First-principles data

## isolated neutral Hf–Ta diatomic system, spin-polarized (unrestricted), lowest state found
scalar-relativistic r2SCAN results
expectation value of the S² operator with the atoms 0.9 Å apart: 0.75
expectation value of the S² operator with the atoms 1 Å apart: 0.75
expectation value of the S² operator with the atoms 1.1 Å apart: 0.75
expectation value of the S² operator with the atoms 1.2 Å apart: 0.76
expectation value of the S² operator with the atoms 1.3 Å apart: 0.75
expectation value of the S² operator with the atoms 1.4 Å apart: 0.75

## oxygen vacancy with incorporated hydrogen near the interface between amorphous Al2O3 and the amorphous SiO2 beneath it, z = 0.6 Å into amorphous Al2O3, with z = 0 at interface 1
HISS results
remark: one site in one model; a lower structure may be missing; the passivant doesn't stay bonded at the defect; includes a wider rearrangement of the stack; an unsure charge correction; its depth differs with its charge; not checked against measurements
binding energy with respect to atomic H (positive = exothermic binding) at EF = EV of amorphous Al2O3: 5.39 eV

## an intermediate of the gas-phase silylation Rh(CH2CHCHCH2)Cp + SiH4 → Rh(CH2CHCHCH2)(SiH3) + CpH, singlet, whose only reacting bonds are the old Rh-C and the new Rh-Si, off the path
ωB97X-D3(BJ) results
H–C separation for the bond created by the reaction: 2.83 Å
MBO of the H–C bond that forms in the reaction: 0.02

## low-density amorphous InGaZnO4 (mass density 5.53 g/cm³) containing an O_i defect, at a site where it rests at charge 0 as a peroxide ion, with O bonded to Zn at 2.06 Å, Ga at 2.23 Å, In at 2.43 Å, and O bonded to Zn at 2.03 Å, In at 2.19 Å, Fermi level at the conduction band minimum, against ½O2
r²SCAN results
remark: a learned potential made the glass; not checked against measurements, and a related check on crystals missed; one site in one model
charged-state formation energy (q = 0): 0.65 eV
charged-state formation energy (q = -2): -0.83 eV

## a free-standing (101) film of 8 cation layers cut from monoclinic (P21/c) ZrO2, bare
PBEsol on r2SCAN+rVV10 geometries results
remark: not checked against measurements
surface formation energy (mean of both faces): 1.61 J/m2
energy measured from that of the bulk P21/c monoclinic structure: 521.4 meV per cation
magnitude of the vacuum potential step across the slab: 0.01 eV

## gaseous AlF, 10 Pa partial pressure, N2 buffer gas at 100 Pa
unimolecular rate theory on CCSD(T)//PBE0-D3(BJ) results
remark: the same calculation in ωB97M-V missed its lab check on main-group rates
log10 of the upper limit to the total single-step unimolecular decomposition rate in s⁻¹ at 100 °C: -86.1
log10 of the upper limit to the total single-step unimolecular decomposition rate in s⁻¹ at 200 °C: -66.5
log10 of the upper limit to the total single-step unimolecular decomposition rate in s⁻¹ at 300 °C: -53.7
log10 of the upper limit to the total single-step unimolecular decomposition rate in s⁻¹ at 400 °C: -44.7

## GaAs(100)-(2×2), ending in As dimers with one H each, band of the As-H stretch of AsH bonded to As and two Ga (4 modes per cell), lateral cell size 1.3 nm²
r2SCAN+rVV10 results
mean length of the bonds involved in the stretch: 1.514 Å
longitudinal interatomic force constant (Cartesian IFC) of the bond: 17.0 eV/Å²

## TiO2:Sc (rutile, 2 Sc_Ti + 1 V_O in 8 f.u.), lowest-energy ordering sampled, (001) thin film, biaxial misfit strain of 0%, Imm2 structure
HSE06 on r2SCAN+rVV10 geometries results
remark: not checked against measurements
calculated energy band gap: 3.93 eV

## isolated neutral Co–Sb diatomic system, μ < 0 if Sb is δ−, lowest-energy electronic solution found
scalar-relativistic r2SCAN results
dipole moment at a separation of 0.3 Å: 1.92 D
dipole moment at a separation of 0.35 Å: 1.37 D
dipole moment at a separation of 0.4 Å: 1.89 D
dipole moment at a separation of 0.45 Å: 0.57 D
dipole moment at a separation of 0.5 Å: -0.34 D
dipole moment at a separation of 0.6 Å: -0.57 D

## freestanding HfO2 membrane with (100) faces and 6 cation layers, derived from the antipolar orthorhombic Pbca polymorph, HF adsorbed on both surfaces at 2 per 26 Å² each, indexed to lattice parameters 10.0, 5.2 and 5.0 Å
one-shot HSE06 on r2SCAN+rVV10 orbitals and geometries results
remark: not checked against measurements; sensitive to the arrangement of H
ionization potential change ΔI compared with the bare slab (bulk valence band top to vacuum level, both faces averaged): 0.13 eV

## gas-phase ion-pair dissociation e⁻ + CBrI2 → CI2⁺ + Br⁻ + e⁻
r2SCAN-D4//ωB97X-D3(BJ) results
remark: not checked against measurements
thermochemical threshold Eth(0 K): 7.21 eV

## reaction Ir(EtCp)(cod)(g) + Al(CH3)3(g) → IrAl(s) + 18/7 cyclo[C(CCH2)CHCHCHCH](g) + 51/7 H2(g), cod: 1,5-cyclooctadiene
RPBE//rev-vdW-DF2 results
remark: this method missed its lab check, putting depositions too far uphill
E_elec(products) − E_elec(reactants): 6.25 eV
reaction free energy at 200 °C with each gas at 1 bar: -0.26 eV
reaction free energy at 300 °C with each gas at 1 bar: -1.29 eV
reaction free energy at 400 °C with each gas at 1 bar: -2.35 eV